{"compound": "MnCrV4O12", "space_group": "P1", "method": "r²SCAN+U", "Néel temperature [K]": 63, "molecular-field ordering temperature [K]": 160, "paramagnetic Curie–Weiss temperature [K]": 63, "energy width of the spin-wave spectrum [meV]": 123, "spin-wave velocity vsw (maximum) [km/s]": 1.3, "smallest spin wave velocity [km/s]": 0.46}